Calculated properties

We ran r2SCAN on Al2 Pd8 Pt1 [C2/m] and found that its reflectivity at 450 nm is 59 %, its reflectivity at 550 nm is 64 %, its reflectivity at 633 nm is 66 % and its reflectivity at 650 nm is 66 %.